Calculated properties

Within HSE06, a Nb-for-Ti substitution (NbTi) in Sn₃SrTi (P6₃/mmc, No. 194) (1-in-6 replacement) is found to have a DOS within ~0.4 eV of E_F of 0.401 states/eV per atom.
A neutral vacant Y site (VY) in AuInY (P31m, No. 157) (27-atom supercell) was studied in HSE06, where its DOS within ~0.4 eV of E_F equals 0.396 states/eV per atom.